DFT-r2SCAN run on one H sitting in an O vacancy of amorphous In-Y oxide having In:Y = 5:1, In–H–In bridge in charge state -1, bonds of 1.81 and 2.00 Å, min. H···O separation 2.47 Å (remark: a learned potential made the glass; this method's wavenumbers just missed their lab check) finished: top harmonic frequency among the H vibrations = 1595 1/cm, Bader atomic charge of H = -0.45 e
DFT-r2SCAN run on an O vacancy holding one H in amorphous In-Sn oxide (In:Sn = 1:1), charge +1, with H bonded to Sn at 1.76 Å, and 2.65 Å from the nearest O (remark: a learned potential made the glass; this method's wavenumbers just missed their lab check) finished: top harmonic frequency among the H vibrations = 1632 1/cm, Bader atomic charge of H = -0.40 e
DFT-r2SCAN run on interstitial H in amorphous In-Hf-Zn-O with an In:Hf:Zn atomic ratio of 3:1:2, charge: -1, H–Zn bond: 1.53 Å, nearest O to H: 2.51 Å (remark: a learned potential made the glass; this method's wavenumbers just missed their lab check) finished: top harmonic frequency among the H vibrations = 1884 1/cm, Bader atomic charge of H = -0.38 e
DFT-r2SCAN run on interstitial H in amorphous In-Ga-Sn-Zn oxide (In:Ga:Sn:Zn = 2:1:1:2), charge -1, with H bonded to In at 1.83 Å, In at 1.99 Å, and 2.44 Å from the nearest O (remark: a learned potential made the glass; this method's wavenumbers just missed their lab check) finished: top harmonic frequency among the H vibrations = 1511 1/cm, Bader atomic charge of H = -0.44 e
DFT-r2SCAN run on interstitial H in amorphous In-Ga-Sn-O with an In:Ga:Sn atomic ratio of 1:1:1, charge state -1, H bonded to Ga (1.57 Å) and In (2.26 Å), closest O 2.19 Å away from H (remark: a learned potential made the glass; this method's wavenumbers just missed their lab check) finished: top harmonic frequency among the H vibrations = 1924 1/cm, Bader atomic charge of H = -0.43 e
DFT-r2SCAN run on one H trapped in an O vacancy in amorphous SnO2, Sn–H–Sn bridge in charge state +1, bonds of 1.73 and 1.92 Å, min. H···O separation 2.36 Å (remark: a learned potential made the glass; this method's wavenumbers just missed their lab check) finished: top harmonic frequency among the H vibrations = 1908 1/cm, Bader atomic charge of H = -0.39 e
DFT-r2SCAN run on one H sitting in an O vacancy of amorphous In-Ti oxide having In:Ti = 5:1, net charge +1, bond lengths: H-Ti 1.84 Å, H-In 2.12/2.18 Å, closest H-O contact: 2.46 Å (remark: a learned potential made the glass; this method's wavenumbers just missed their lab check) finished: top harmonic frequency among the H vibrations = 1396 1/cm, Bader atomic charge of H = -0.52 e